Simulation summary

PET-OMat-S (machine-learned potential) run on Ni3CoGe2Si2 (#6) finished: bulk modulus B = 157 GPa